Computed values

DFT (PBEsol) predicts that a sheet of ordered Sn0.5Ge0.5TeSe has a formation energy per atom of -0.05 eV atom⁻¹.

DFT (PBEsol) gives the (110) surface plane of monoclinic CaBrCl (calcium bromide chloride) (space group P2/m, #10) (3.5 Å film) a conduction band minimum below the vacuum level of 2.29 eV.